Simulation summary

## CsK₂V₂F₉ (#194)
PBE+U results
a-axis length: 6.213 Å
length of lattice vector c: 14.94 Å

## L12 TaCo₃ (#221), at 4.5 GPa
PBEsol results
a-axis length: 3.569 Å
density ρ: 13.07 g/cm3
mean NN distance: 2.523 Å
minimum first-shell distance around Co: 2.523 Å
longest Co bond length in the first coordination shell: 2.523 Å
ΔV/V_0: -1.578 %
expt.: TaCo3 (α, Cu3Au type, Pm-3m) at ambient pressure: density 12.25 g/cm³ (X-ray density, metastable phase, X-ray diffraction); TaCo3 (α, fcc, Pm-3m) at ambient pressure: a = 3.647 Å

## Mg₃CdZn₂Se₆ (#156)
r2SCAN results
a-axis length: 4.156 Å
length of lattice vector c: 20.44 Å
density ρ: 4.289 g/cm3
mean NN distance: 2.520 Å

## ZnSn₃O₄ (#107), +1% [001] uniaxial strain
PBE+D3(BJ) results
a-axis length: 5.439 Å
length of lattice vector c: 9.305 Å
density ρ: 5.859 g/cm3
mean NN distance: 2.101 Å
minimum first-shell distance around Zn: 2.021 Å
longest Zn bond length in the first coordination shell: 2.021 Å

## TaCoAl (#65)
PBEsol results
a-axis length: 3.801 Å
cell parameter along the b axis: 11.90 Å
length of lattice vector c: 3.695 Å
density ρ: 10.61 g/cm3
mean NN distance: 2.651 Å
minimum first-shell distance around Al: 2.651 Å

## La2AlNiO6 (P4/mmm), +1% biaxial strain in the (001) plane
PBEsol results
a-axis length: 3.834 Å
length of lattice vector c: 7.471 Å
density ρ: 6.947 g/cm3
mean NN distance: 2.043 Å
minimum first-shell distance around O: 1.859 Å
longest O bond length in the first coordination shell: 1.917 Å

## wurtzite zinc(II) oxide, +0.75% (0001) biaxial strain
PBEsol results
a-axis length: 3.256 Å
length of lattice vector c: 5.175 Å
density ρ: 5.690 g/cm3
mean NN distance: 1.975 Å
minimum first-shell distance around Zn: 1.975 Å
longest Zn bond length in the first coordination shell: 1.982 Å
expt.: unstrained ZnO (wurtzite, P63mc): a = 3.25 Å (bulk); unstrained ZnO (zincite, P63mc): density 5.67 g/cm³

## η2-AlCu (C2/m), +4.5% uniaxial strain along [001]
r2SCAN results
a-axis length: 12.12 Å
cell parameter along the b axis: 4.016 Å
length of lattice vector c: 7.163 Å
density ρ: 5.362 g/cm3
mean NN distance: 2.462 Å
minimum first-shell distance around Al: 2.382 Å
expt.: unstrained AlCu (η, C2/m): density 5.31 g/cm³

## W₃MoSe₄Te₄ (#25), -2% [001] uniaxial strain
PBE+D3(BJ) results
a-axis length: 3.400 Å
cell parameter along the b axis: 13.43 Å
length of lattice vector c: 5.738 Å
density ρ: 9.345 g/cm3
mean NN distance: 2.584 Å
minimum first-shell distance around W: 2.519 Å

## Sc₂In₃AlN₆ (#25), at 8 GPa
PBEsol results
a-axis length: 3.135 Å
cell parameter along the b axis: 4.483 Å
length of lattice vector c: 9.439 Å
density ρ: 6.826 g/cm3
mean NN distance: 2.174 Å
minimum first-shell distance around Sc: 2.132 Å

## PZT 50/50 (#25), +2.4% (010) biaxial strain
PBE results
a-axis length: 4.126 Å
cell parameter along the b axis: 7.847 Å
length of lattice vector c: 4.571 Å
density ρ: 7.288 g/cm3
mean NN distance: 2.038 Å
minimum first-shell distance around Ti: 1.738 Å

## chalcopyrite lithium indium telluride, +3% (001) biaxial strain
PBE results
a-axis length: 6.715 Å
length of lattice vector c: 12.33 Å
density ρ: 4.505 g/cm3
mean NN distance: 2.827 Å
minimum first-shell distance around In: 2.836 Å
longest In bond length in the first coordination shell: 2.836 Å
expt.: unstrained LiInTe2 (tetragonal, I-42d): a = 6.419, c = 12.486 Å, density 4.87 g/cm³

## In5P3Sb2 (Cm), +1.2% biaxial strain in the (001) plane
PBEsol results
a-axis length: 14.51 Å
cell parameter along the b axis: 4.390 Å
length of lattice vector c: 10.62 Å
density ρ: 5.189 g/cm3
mean NN distance: 2.611 Å
minimum first-shell distance around P: 2.545 Å

## boron phosphide (#194), at 3 GPa
rev-vdW-DF2 results
a-axis length: 3.193 Å
length of lattice vector c: 6.649 Å
density ρ: 2.364 g/cm3
mean NN distance: 1.844 Å
average P-site bond length (3 nearest neighbors): 1.844 Å
expt.: BP (F-43m) at ambient pressure: density 2.9 g/cm³

## ZrSn3S8 (R-3m), +0.75% biaxial strain in the (0001) plane
PBE results
a-axis length: 7.526 Å
length of lattice vector c: 18.18 Å
density ρ: 3.930 g/cm3
mean NN distance: 2.604 Å
minimum first-shell distance around S: 2.601 Å
longest S bond length in the first coordination shell: 2.611 Å

## In₇AlAs₈ (#25), +3% (001) biaxial strain
r2SCAN results
a-axis length: 4.410 Å
cell parameter along the b axis: 8.823 Å
length of lattice vector c: 11.69 Å
density ρ: 5.222 g/cm3
mean NN distance: 2.619 Å
minimum first-shell distance around As: 2.502 Å